formula	symmetry	theory	K<sub>0</sub> [GPa]	lab value
MgS	#36	DFT-r2SCAN	61	MgS (Fm-3m): bulk modulus 78.9 GPa
MnFe<sub>2</sub>ZnN	#123	DFT-r2SCAN	174	-